When the Tl$_2$SeCl$_2$Br$_4$ (1 0 1) surface in I4/m (5.8 Å slab) is calculated with LDA, the calculated band gap is 1.9 eV.

We ran PBEsol+DMFT on Ni$_2$MnSc$_2$ in C2/m and found that its largest lasting moment of a d shell in the paramagnet is 3.294 μB and its largest instantaneous moment of a d shell is 3.485 μB.

When chromium substituting for copper in Cu$_2$MgSiS$_4$ in Pmn2$_1$ (on 1 of 8 sublattice sites) is calculated with r2SCAN+rVV10, the net spin moment of the cell is 5 μB and the largest spin moment on one atom is 3.913 μB.

When a neutral Se-on-Pd antisite in a sheet of Pd2Se3 (20-atom cell) is calculated with HLE16, the ionization energy is 6.2 eV.